crystal	symmetry	system	functional	remark	result
Nb	Im-3m	in shear on (123) along [11-1], other stresses relaxed	r²SCAN	this method missed its lab check; the structure may change to another form before the highest stress	ideal shear strength (first peak of the true stress) 9.01 GPa; ratio of the ideal strength to the shear modulus 0.373
Ta	Im-3m	in shear on (110) along [001], other stresses relaxed	RPBE	the same calculation in r2SCAN missed its lab check; in r2SCAN an instability sets in before the peak	ideal shear strength (first peak of the true stress) 14.8 GPa
CaF2	Fm-3m	fluorite-type structure, in shear on (001) along [100], other stresses relaxed	HSE06 on r2SCAN geometries	the same calculation in r2SCAN missed its lab check; in r2SCAN an instability sets in before the peak	ideal shear strength (estimated at r2SCAN's peak strain) 10.3 GPa
WC	P-6m2	WC-type structure, in shear on (0001) along [1-100], other stresses relaxed	r²SCAN	this method missed its lab check	ideal shear strength (first peak of the true stress) 36.5 GPa; ratio of the ideal strength to the shear modulus 0.115
GaAs	F-43m	ordered alloy with Sb on 1 of 4 As sites, neutral Ga4As3Sb cell of symmetry P-43m, in shear on (111) along [11-2], other stresses relaxed	r²SCAN	not checked against measurements; earlier instabilities weren't tested	ideal shear strength (first peak of the true stress) 5.44 GPa; engineering shear strain at the peak stress 28 %; change in the ideal shear strength from the pure host's -14.4 %
GaN	P63mc	wurtzite structure, in shear on (10-10) along [0001], other stresses relaxed	PBEsol	the same calculation in r2SCAN missed its lab check; in r2SCAN an instability sets in before the peak	ideal shear strength (first peak of the true stress) 25.7 GPa
Si	Fd-3m	in shear on (111) along [1-10], other stresses relaxed	RPBE	the same calculation in r2SCAN missed its lab check	ideal shear strength (first peak of the true stress) 8.80 GPa
TaN	P-6m2	WC-type structure, in shear on (10-11) along [-12-10], other stresses relaxed	PBEsol	the same calculation in r2SCAN missed its lab check	ideal shear strength (first peak of the true stress) 31.3 GPa
Ge	Fd-3m	under a constant hydrostatic tension of 2 GPa, in shear on (111) along [11-2], other stresses relaxed, stress and strain counted from the hydrostatic state	HSE06 on r2SCAN geometries	not checked against measurements; a rough estimate, from a coarse k-mesh	ideal shear strength (estimated at r2SCAN's peak strain) 6.35 GPa
ZnO	P63mc	wurtzite structure, in shear on (10-10) along [-12-10], other stresses relaxed	PBEsol	the same calculation in r2SCAN missed its lab check	ideal shear strength (first peak of the true stress) 6.91 GPa
Au	Fm-3m	in shear on (110) along [1-10], other stresses relaxed	r²SCAN	this method missed its lab check; so low a stress is rough, and there may be a later peak	ideal shear strength (first peak of the true stress) 0.77 GPa; ratio of the ideal strength to the shear modulus 0.077
Al2Pt	Fm-3m	fluorite-type structure, in shear on (001) along [100], other stresses relaxed	r²SCAN	this method missed its lab check; in r2SCAN an instability sets in before the peak	ideal shear strength (first peak of the true stress) 3.46 GPa; ratio of the ideal strength to the shear modulus 0.069
Ir	Fm-3m	in shear on (001) along [110], other stresses relaxed	r²SCAN	this method missed its lab check; in r2SCAN an instability sets in before the peak	ideal shear strength (first peak of the true stress) 33.0 GPa; ratio of the ideal strength to the shear modulus 0.119
Ru	P63/mmc	under a constant hydrostatic tension of 2 GPa, in shear on (0001) along [1-100], other stresses relaxed, stress and strain counted from the hydrostatic state	RPBE	not checked against measurements	ideal shear strength (first peak of the true stress) 15.5 GPa; engineering shear strain at the peak stress 12.2 %
Mo	Im-3m	in shear on (123) along [11-1], other stresses relaxed	r²SCAN	this method missed its lab check	ideal shear strength (first peak of the true stress) 18.1 GPa; ratio of the ideal strength to the shear modulus 0.134
AlN	P63mc	ordered alloy with Be on 1 of 8 Al sites, wurtzite structure, neutral Al7BeN8 cell of symmetry P3m1, in shear on (10-10) along [-12-10], other stresses relaxed	HSE06 on r2SCAN geometries	not checked against measurements; earlier instabilities weren't tested	ideal shear strength (estimated at r2SCAN's peak strain) 16.4 GPa
W	Im-3m	in shear on (123) along [-1-11], other stresses relaxed	r²SCAN	this method missed its lab check	ideal shear strength (first peak of the true stress) 18.9 GPa; ratio of the ideal strength to the shear modulus 0.109
InP	F-43m	ordered alloy with S on 1 of 8 P sites, neutral In8P7S cell of symmetry F-43m, in shear on (111) along [11-2], other stresses relaxed	PBEsol	not checked against measurements; another distortion may set in much earlier; earlier instabilities weren't tested	ideal shear strength (first peak of the true stress) 2.44 GPa; engineering shear strain at the peak stress 35 %; change in the ideal shear strength from the pure host's -38.7 %
AlRu	Pm-3m	in shear on (123) along [11-1], other stresses relaxed	PBEsol	the same calculation in r2SCAN missed its lab check; in r2SCAN an instability sets in before the peak	ideal shear strength (first peak of the true stress) 20.0 GPa
SiC	F-43m	in shear on (111) along [-1-12], other stresses relaxed	HSE06 on r2SCAN geometries	the same calculation in r2SCAN missed its lab check	ideal shear strength (estimated at r2SCAN's peak strain) 57.8 GPa
Al	Fm-3m	in shear on (111) along [11-2], other stresses relaxed	r²SCAN	this method missed its lab check; in r2SCAN an instability sets in before the peak	ideal shear strength (first peak of the true stress) 4.15 GPa; ratio of the ideal strength to the shear modulus 0.102
LiTaO3	R3c	LiNbO3-type structure, in shear on (0001) along [-1100], other stresses relaxed	r²SCAN	this method missed its lab check; the functionals may not fail in the same way; in r2SCAN an instability sets in before the peak	ideal shear strength (first peak of the true stress) 13.9 GPa; ratio of the ideal strength to the shear modulus 0.140
SiO2	P3121	α-quartz structure, in shear on (01-11) along [-12-1-3], other stresses relaxed	r²SCAN	this method missed its lab check; another distortion may set in much earlier; the indices depend on the axes' setting, which may be turned 180° about c from the usual one	ideal shear strength (first peak of the true stress) 15.5 GPa; ratio of the ideal strength to the shear modulus 0.437
WSi2	I4/mmm	C11b structure, in shear on (013) along [100], other stresses relaxed	RPBE	the same calculation in r2SCAN missed its lab check	ideal shear strength (first peak of the true stress) 26.1 GPa
Cu	Fm-3m	under a constant hydrostatic pressure of 8 GPa, in shear on (111) along [11-2], other stresses relaxed, stress and strain counted from the hydrostatic state	r²SCAN	not checked against measurements	ideal shear strength (first peak of the true stress) 2.64 GPa; engineering shear strain at the peak stress 12.2 %
MoSi2	I4/mmm	C11b structure, in shear on (013) along [100], other stresses relaxed	r²SCAN	this method missed its lab check	ideal shear strength (first peak of the true stress) 30.4 GPa; ratio of the ideal strength to the shear modulus 0.145